Calculated properties

compound & symmetry & system & functional & remark & volume [Å³ per atom] \\
\hline
Sn4GeSiC2 & Pm & at 4 GPa & PET-MAD-S 1.6 (machine-learned potential) & - & 20.9 \\
CsRb$_{2}$RhO$_{4}$ & I$\bar{4}$m2 & - & DFT-PBEsol & - & 20.1 \\
YAlGaN3 & Imm2 & - & DFT (r2SCAN) & - & 11.0 \\
IGZO & R3m & -3% (11$\bar{2}$0) biaxial strain & BLYP & - & 12.3 \\
As4Te3 & R-3m & -1.6% biaxial strain in the (0001) plane & DFT-PBEsol & doubtful: it relaxed to a cell whose proportions differ from the given one's by over 8% & 24.5 \\
Fe$_{7}$Ni$_{3}$ & C2/m & - & DFT-PBEsol & - & 10.8 \\
Ga$_{4}$Al$_{2}$N$_{5}$As & Cm & - & DFT-PBEsol & - & 12.7 \\
TaNbAu6Zn4 & P4/mmm & at 10 GPa & DFT-PBEsol & - & 15.1 \\